[r2SCAN meta-GGA] CaRh2O4 (Pnma, #62), T = 600 K: median free path (heat carriers) = 20 nm, median speed (heat carriers) = 3.7 km/s, median lifetime (heat carriers) = 4.4 ps
[r2SCAN+rVV10] FeNbS5 (P2_1/m, #11), T = 300 K: median free path (heat carriers) = 31 nm, median speed (heat carriers) = 2.3 km/s, median lifetime (heat carriers) = 12 ps